Simulation summary

crystal, symmetry, functional, remark, highest optical phonon frequency at Γ [1/cm]
RbSc(SO4)2, P-3, r2SCAN meta-GGA, without LO-TO splitting, 1289
orthorhombic Ca2Ge, Pnma, r2SCAN meta-GGA, without LO-TO splitting, 231
rhombohedral NaBO2, R-3c, r2SCAN meta-GGA, without LO-TO splitting, 1565
monoclinic AlLiI4, Pc, r²SCAN+rVV10, without LO-TO splitting, 346